DFT results

Calculations on Hg5Se4Te [I-4m2] with PET-OMat-S (machine-learned potential) yield a shear modulus (Hill average) of 14.43 GPa, a Young's modulus (Hill average) of 38.53 GPa, an elastic constant C11 of 64.02 GPa, an elastic constant C12 of 19.95 GPa, an elastic constant C13 of 33.30 GPa and an elastic constant C33 of 48.30 GPa.
Calculations on tetragonal Cs$_{3}$Rb$_{2}$Br$_{2}$I$_{3}$ [I4/mmm, No. 139] with PET-OMAD-S (machine-learned potential) yield a shear modulus (Hill average) of 4.65 GPa, a Young's modulus (Hill average) of 12.15 GPa, an elastic constant C11 of 16.70 GPa, an elastic constant C12 of 11.65 GPa, an elastic constant C13 of 2.88 GPa and an elastic constant C33 of 25.18 GPa.
Calculations on rhombohedral indium gallium sulfide (InGaS$_{3}$) [R$\bar{3}$, No. 148] with MACE-MPA-0 (machine-learned potential) yield a shear modulus (Hill average) of 21.43 GPa, a Young's modulus (Hill average) of 58.97 GPa, an elastic constant C11 of 120.5 GPa, an elastic constant C12 of 76.28 GPa, an elastic constant C13 of 48.82 GPa and an elastic constant C33 of 124.8 GPa.
Calculations on cubic ScAl$_{2}$ intermetallic [Fd$\bar{3}$m, No. 227] (on the lattice of DyAl2) with DFT-PBEsol yield a shear modulus (Hill average) of 52.23 GPa, a Young's modulus (Hill average) of 121.0 GPa, an elastic constant C11 of 137.4 GPa, an elastic constant C12 of 19.68 GPa, an elastic constant C44 of 48.23 GPa and a Poisson's ratio (Hill average) of 0.158.